First-principles data

Calculations on a surface O atom (bonded to 2 Al, and to Hf of the adsorbate; 1.3 Å below the adsorbate-free surface's top heavy atom) beside the adsorbed product of the step O-H* + HfCl4 → O-HfCl3* + HCl on amorphous Al2O3 bearing 7.2 OH groups per square nanometer (surface concentration Γ = 0.90 nm⁻²) with HSE06 ΔSCF on r²SCAN+rVV10 geometries (remark: its lab check passed, but had no case like this; one small patch, and a learned potential made the glass; the surface is metastable, as it has a lower form; the product may have lower forms) yield a core-level O 1s binding energy (from the vacuum level of the adsorbate-free surface, calibrated to one measured line) of 535.54 eV and a core-level O 1s binding-energy shift (relative to the substrate's own line) of -0.45 eV.
With PBEsol ΔSCF on r²SCAN+rVV10 geometries, we obtain for a surface O atom (bonded to 3 Ru, and to Pt of the adsorbate; 0.1 Å above the adsorbate-free surface's top heavy atom) beside intact adsorbed Pt(MeCp)Me3 on (2×2)-O_hcp/Ru(0001) at θ_O = 0.25 (surface concentration Γ = 0.99 nm⁻²) (remark: its lab check passed, but had no case like this; partly dissociated, with a bond stretched by over 18%) a core-level O 1s binding energy (from the Fermi level, calibrated to one measured line) of 530.72 eV.
Calculations on a surface O atom (bonded to Si, and to Hf of the adsorbate; 0.1 Å above the adsorbate-free surface's top heavy atom) beside the adsorbed product of the step O-Hf(MeCp)2(OMe)* + H2O + H2O → O-Hf(MeCp)2(OH)* + MeOH + H2O (earlier: Hf(MeCp)2Me(OMe) binds at O-H and loses Me as CH4) on (101)-oriented α-cristobalite SiO2 with a single-silanol surface concentration of 4.9 × 10¹⁴ cm⁻² (surface concentration Γ = 0.61 nm⁻²) with HSE06 ΔSCF on r²SCAN+rVV10 geometries (remark: its lab check passed, but had no case like this; the product may have lower forms) yield a core-level O 1s binding energy (from the vacuum level of the adsorbate-free surface, calibrated to one measured line) of 536.42 eV and a core-level O 1s binding-energy shift (relative to the substrate's own line) of -1.53 eV.
Calculations on a surface O atom (bonded to 2 Hf, and to B of the adsorbate; 0.1 Å below the adsorbate-free surface's top heavy atom; one of 2 alike) beside reacted BCl3 (split into BCl2 (on Hf and O) and Cl (on Hf)) on bare, unpassivated (001) surface of the monoclinic polymorph of HfO2 (surface concentration Γ = 0.95 nm⁻²) with PBEsol ΔSCF on r²SCAN+rVV10 geometries (remark: its lab check passed, but had no case like this; the surface is metastable, as it has a lower form; other products may be lower) yield a core-level O 1s binding energy (from the vacuum level of the adsorbate-free surface, calibrated to one measured line) of 536.82 eV and a core-level O 1s binding-energy shift (relative to the substrate's own line) of 0.64 eV.
Calculations on an O atom (bonded to 3 W of the surface) of adsorbed atomic O on bare W(110) surface (surface concentration Γ = 0.88 nm⁻²) with RPBE ΔSCF on r²SCAN+rVV10 geometries (remark: its lab check passed, but had no case like this) yield a core-level O 1s binding energy (from the Fermi level, calibrated to one measured line) of 530.62 eV.
Calculations on a surface O atom (bonded to H and Zr; accepting an H bond from O; 0.8 Å above the adsorbate-free surface's top heavy atom) beside intact adsorbed iPrOH on hydroxylated monoclinic ZrO2 (-111) facet with 4.5 μ-OH groups per nm² (surface concentration Γ = 0.75 nm⁻²) with PBEsol ΔSCF on r²SCAN+rVV10 geometries (remark: its lab check passed, but had no case like this; a bond of the surface opens) yield a core-level O 1s binding energy (from the vacuum level of the adsorbate-free surface, calibrated to one measured line) of 535.89 eV and a core-level O 1s binding-energy shift (relative to the substrate's own line) of 1.06 eV.
Calculations on a surface O atom (bonded to 2 Ga, and to Zn of the adsorbate; 1.2 Å below the adsorbate-free surface's top heavy atom) beside the adsorbed product of the step O-ZnEt* + H2O → O-Zn(OH)* + C2H6 (earlier: ZnEt2 binds at O-H and loses Et as C2H6) on amorphous InGaZnO4 with 6.9 OH per nm² (coverage 0.86 per nm²) with r²SCAN ΔSCF on r²SCAN+rVV10 geometries (remark: its lab check passed, but had no case like this; one small patch, and a learned potential made the glass; the surface is metastable, as it has a lower form; the product may have lower forms) yield a core-level O 1s binding energy (from the vacuum level of the adsorbate-free surface, calibrated to one measured line) of 535.74 eV, a core-level O 1s binding-energy shift (relative to the substrate's own line) of 1.19 eV, an initial-state part of the O 1s shift (relative to the substrate's own line) of 0.62 eV and a final-state (screening) part of the O 1s shift (relative to the substrate's own line) of 0.57 eV.
With RPBE ΔSCF on r²SCAN+rVV10 geometries, we obtain for an O atom (in MoO2; bonded to Mo) of the adsorbed product of the step MoO2Cl* → MoO2* + Cl* (earlier: MoO2Cl2 dissociates at its bond to Cl) on bare Co(0001) (coverage 1.19 per nm²) (remark: its lab check passed, but had no case like this; the product may have lower forms) a core-level O 1s binding energy (from the Fermi level, calibrated to one measured line) of 529.43 eV.
With PBEsol ΔSCF on r²SCAN+rVV10 geometries, we obtain for an O atom (bonded to C, and to 2 Ir of the surface) of intact adsorbed HCHO on bare Ir(111) surface (surface concentration Γ = 0.98 nm⁻²) (remark: at best metastable, as a reacted form is lower) a core-level O 1s binding energy (from the Fermi level, calibrated to one measured line) of 530.81 eV.